formula, space group, system, experiment, functional, remark, result
CaGeO3 perovskite, Pnma, -, "CaGeO3 (triclinic, P-1): formation enthalpy -1285.3 kJ/mol, or -2.6642 eV/atom (298 K)", r²SCAN, -, ΔEf -2.47 eV atom⁻¹
ZnBe4Te5, R3m, -, -, r²SCAN, -, theoretical band gap Eg 1.93 eV
Na4Sn2Sb2IBr, R3m, "temperature: 600, bands: hse06, carriers: electrons, doping: 19", -, strained cells' stresses (r2SCAN+rVV10), -, longitudinal modulus CL as entered in AMSET 44 GPa
HgBeTe2, I-42d, carriers: holes, -, "PBEsol, with HSE06's band energies", -, "hole mobility along the highest-mobility axis (full matrix elements) 130 cm2/V·s; basal-plane hole mobility (tetragonal, trigonal or hexagonal crystal) 130 cm2/V·s; μh along c (tetragonal, trigonal or hexagonal) 130 cm2/V·s; p-type weighted mobility μp(md*/m0)^(3/2) 59 cm2/V·s; hole momentum relaxation time 35 fs; abs(S) at nh = 10¹⁸ cm⁻³ (same model) 430 μV K⁻¹"
FeNi8, Cmmm, -, -, r²SCAN, -, theoretical density 9.08 g/cm³; energy relative to competing phases 2 meV/atom; cohesive energy (E_coh) 4.71 eV atom⁻¹; total DOS at the Fermi energy 0.90 per eV per atom
Ba2PtTiO6, Fm-3m, (211) surface plane, -, r²SCAN, -, surface energy 1.23 J/m^2
CdIn6As4Se4, F-43m, -, -, r2SCAN+rVV10, -, theoretical density 5.40 g/cm³; energy relative to competing phases 39 meV/atom; cohesive energy (E_coh) 3.17 eV atom⁻¹
Mo2P4O15, P21, -, -, r2SCAN+U, -, maximum local magnetic moment 0.43 μ_B; saturation magnetisation μ_0M_s 0.00 T; ferromagnetic stabilization energy relative to the lowest competing magnetic order -2 meV per magnetic atom
Hf3TaN2, P-3m1, -, -, r²SCAN, -, ΔEf -1.29 eV atom⁻¹
Be10O7N2, R3m, "temperature: 300, grain: 20", -, r²SCAN, -, phonon thermal conductivity along the c axis at 300 K from r2SCAN Boltzmann transport calculations 62.09 W/m·K
CaV2O5, Pmmn, temperature: 300, -, "Boltzmann equation in PET-OMat, on a structure that the potential relaxed and DFT didn't", -, "mean lattice thermal conductivity κL at 300 K (BTE, machine learning potential) 4.00 W/m·K; lattice thermal conductivity along the most conductive direction at 300 K from the Boltzmann transport equation with a machine-learned potential 5.02 W/m·K; lattice thermal conductivity along the least conductive direction at 300 K (BTE, machine-learned potential) 2.78 W/m·K; ratio of largest to smallest principal lattice thermal conductivity at 300 K from the phonon Boltzmann equation with a machine-learnt potential 1.81; MLIP-BTE average κ_lat at 300 K with no isotope scattering 4.02 W/m·K; mean frequency-normalised phonon linewidth at 300 K from MLIP-based Boltzmann transport 2.28 %"
ZrNb7, Im-3m, (211) surface, -, r²SCAN, -, vacuum work function 4.00 eV
PbGe5O12, P2, -, -, r²SCAN, -, net magnetization 0.00 μ_B/atom
YSc2Al9, P4/mmm, spin-orbit: if heavy, -, r²SCAN, -, "r2SCAN square-wire resistivity ρ (w = 8 nm, T = 300 K, any SOC correction included) 27.2 μΩ·cm"
GaAlSe2Br2, Pm, "gap: G0W0, wavelength: 193, period: 100, width: 30, height: 150", -, "Meep, on r2SCAN with the gap of G0W0@r2SCAN", -, WGP extinction ratio at 193 nm 22.9 dB; WGP transmission T (λ = 193 nm) 26 %
layered LiCoO2, R-3m, "temperature: 300, mass of: Li, mass: 108.0", -, "Boltzmann equation in r2SCAN+U, with Li's mass set to 108", -, "average lattice thermal conductivity at 300 K (BTE, r2SCAN+U) with the atomic mass of one element changed 24.28 W/m·K; lattice thermal conductivity along the most conductive direction at 300 K from the Boltzmann transport equation (r2SCAN+U, atomic mass of one element changed) 34.09 W/m·K; lattice thermal conductivity along the least conductive direction at 300 K (BTE, r2SCAN+U, atomic mass of one element modified) 4.65 W/m·K; κL,max/κL,min at 300 K with the mass of one element modified (r²SCAN+U, BTE) 7.33; average κL without isotope scattering at 300 K (r2SCAN+U BTE, one element's mass changed) 24.44 W/m·K; average phonon linewidth-to-frequency ratio at 300 K from the r2SCAN+U Boltzmann transport equation with the mass of one element modified 1.40 %"
Cu2MnS2, C2, -, -, r²SCAN, -, theoretical density 4.75 g/cm³; energy relative to competing phases 28 meV/atom; cohesive energy (E_coh) 3.93 eV atom⁻¹
K6Ni3Sb2P4, Cmcm, -, -, r²SCAN, -, ΔEf -0.53 eV atom⁻¹
BaLa3LuSi3O13, P21, temperature: 300, -, Boltzmann equation in the hybrid HSE06, -, "average κL at 300 K (HSE06, BTE) 1.33 W/m·K; lowest principal lattice thermal conductivity (LTC) at 300 K from an HSE06 phonon BTE calculation 1.19 W/m·K; ratio of largest to smallest principal lattice thermal conductivity at 300 K from the phonon Boltzmann equation at the HSE06 level 1.25; mode-averaged phonon linewidth normalized by frequency at 300 K with the HSE06 hybrid functional 3.4 %; relative coherence contribution to the lattice thermal conductivity at 300 K (BTE, HSE06) 35.41 %"
cubic pyrochlore Bi2Ti2O7, -, -, -, HSE, -, HSE06 Fermi surface complexity factor for electrons 3.5; minimum eigenvalue of the electron effective mass tensor at the HSE06 level 1.19 m₀; maximum eigenvalue of the electron effective mass tensor at the HSE06 level 1.19 m₀; smallest HSE06-calculated vertical energy difference between the electron band and the next band near the CB edge 0.04 eV; assured electron complexity factor (HSE06) 3.5; assured electron density-of-states effective mass (HSE06) 2.60 m₀
NaLiYScSeS3, R3m, -, -, HSE, -, theoretical lowest direct bandgap 3.29 eV
PtSiS, Pbca, -, -, HSE, -, theoretical lowest direct bandgap 2.06 eV
chalcopyrite LiInTe2, I-42d, -, -, "r2SCAN+rVV10 with the gap of HSE06, with independent particles", -, Im(ñ) of the film at 248 nm 1.51; film RI at 248 nm 2.62
ZnHf2Zr3Ta2O16, P21, -, -, HSE, -, theoretical band gap Eg 4.75 eV
PbBi2Te4, R-3m, -, formation enthalpy -168.5 kJ/mol (298 K), HSE06+D3, -, ΔEf -0.31 eV atom⁻¹
TmHO, P21/c, -, -, r²SCAN, 4f moments left out, net magnetization 0.00 μ_B/atom
Sr16Al8Ta3Nb5O48, P4/mmm, -, -, HSE, -, theoretical band gap Eg 4.67 eV
Ti2SiC, P63/mmc, -, -, r²SCAN, -, rigidity modulus 129 GPa; Young's modulus E 311 GPa
La4BiPdSe3, R3m, (10-11) surface plane, -, r2SCAN+rVV10, -, surface energy 0.67 J/m^2
ZnBeSi2N4, I-4, -, -, r²SCAN, -, theoretical band gap Eg 4.04 eV
GeTe, Cmc21, -, "GeTe (distorted rock-salt, R3m): refractive index 6 (electronic part, low-frequency (long-wavelength) limit)", "HSE06, on the structure from r2SCAN+D4, of the electrons alone, at long wavelengths", -, HSE06 birefringence 1.167; n_HSE06 4.060
TiGa3, I4/mmm, -, -, "r2SCAN, from the Fermi surface", -, mean plasma energy ħω_p 4.28 eV